the Mo(110) surface reaction step MoO2Cl2(s) + SiH3(s) → MoO2Cl(s) + SiH3Cl(s), with (s) denoting an adsorbed surface species was studied in rev-vdW-DF2 (remark: this method puts whole depositions too far uphill), where its energy change of the surface reaction, each species adsorbed on its own equals 0.61 eV.
Within r2SCAN+rVV10//rev-vdW-DF2, CHCHCO* + O* → CCHCO* + OH* on Ru(0001) (remark: not checked against measurements) is found to have an energy change of the surface reaction, each species adsorbed on its own of 0.57 eV.
The reaction O-H* + O-Zr(NEtMe)3* → (O)2Zr(NEtMe)2* + HNEtMe (later ligand exchange; following O-H* + Zr(NEtMe)4 → O-Zr(NEtMe)3* + HNEtMe; the grafted Zr is bonded to one O of the surface) on amorphous SiO2 with 4.1 OH per nm² (1.45 nm² cell) was studied in RPBE//r2SCAN+rVV10 (remark: not checked against measurements; may be largely strain; one patch of a glass that a learned potential made), where its reaction energy including product desorption equals -0.81 eV, its reaction energy with products still adsorbed equals -0.35 eV and its ΔE_des of the gaseous product equals -0.46 eV.
The reaction O-H* + (O)2HfCl2* → (O)3HfCl* + HCl (later ligand exchange; following O-H* + HfCl4 → O-HfCl3* + HCl and then O-H* + O-HfCl3* → (O)2HfCl2* + HCl; the grafted Hf is bonded to three O of the surface; one surface proton has also moved) on m-HfO2(001) surface hydroxylated with 7.6 bridge-bonded OH per nm² (in-plane supercell area 1.06 nm²) was studied in HSE06-D3(BJ)//r2SCAN+rVV10 (remark: not checked against measurements; may be largely strain), where its reaction energy including product desorption equals 1.85 eV, its reaction energy with products still adsorbed equals 1.46 eV and its ΔE_des of the gaseous product equals 0.39 eV.
The reaction Al-O + HF → Al-F + H-O of one molecule with one Al-O bond in amorphous Al2O3 (at one 1.68 Å bond picked for a low product, with the attacked Al bonded to 4 O, and the leaving O to 2 Al at an angle of 125° to the bond) was studied in r2SCAN+rVV10 (remark: this method missed its lab check on reaction energies; a learned potential made the glass; other bonds change too; the search is unsure in glasses with a metal; the molecule falls apart with no barrier; the attacked bond doesn't fully break), where its energy of reaction from the separated gas molecule and glass, negative when energetically favored equals -1.59 eV.